Simulation summary

| crystal | symmetry | theory | remark | E_form [eV per atom] |
|---|---|---|---|---|
| La2PtZnSi2 | P-6m2 | PET-OMAD-S (machine-learned potential) | - | -0.91 |
| RhAuAg4 | Pmmm, #47 | BLYP | doubtful: it includes the strain energy of another functional's geometry | 0.21 |